DFT results

| Formula | Symmetry | Functional | min. direct gap minus Eg (optimally tuned hybrid DFT) [eV] |
|---|---|---|---|
| Al2InN3 | Cmc2_1, no. 36 | an optimally tuned hybrid (PBE-based, with a spin-orbit correction) | 0.00 |
| GaScZnO4 | R3m, no. 160 | an optimally tuned hybrid (PBE-based, with a spin-orbit correction) | 0.00 |